First-principles data

[DFT (r2SCAN)] orthorhombic Sc6O5N (Pmmm): bulk modulus = 194 GPa
[DFT (r2SCAN)] cubic BiIrSe (P2_13): bulk modulus = 128 GPa
[DFT (PBEsol)] Re6OsPt (P-6m2): bulk modulus = 387 GPa
[DFT (r2SCAN)] cubic magnesium phosphide: bulk modulus = 62 GPa
[DFT (r2SCAN)] rhombohedral Sc2HfB4O (R-3m): bulk modulus = 213 GPa
[DFT (r2SCAN)] monoclinic IrSi4As2 (Cm): bulk modulus = 123 GPa
[DFT (r2SCAN)] hexagonal TaWN2 (P-6m2): bulk modulus = 379 GPa
[DFT (r2SCAN)] orthorhombic TiCuB (Cmcm): bulk modulus = 194 GPa
[DFT (r2SCAN)] orthorhombic magnesium orthostannate (Mg2SnO4) (Pbam): bulk modulus = 149 GPa
[DFT (PBEsol)] La4Ti3O12 (R-3): bulk modulus = 165 GPa
[DFT (r2SCAN)] triclinic KBa2CaHf3TaO12 (P1): bulk modulus = 151 GPa
[DFT (r2SCAN)] CsPt9CuSiAs2 (Pmma): bulk modulus = 96 GPa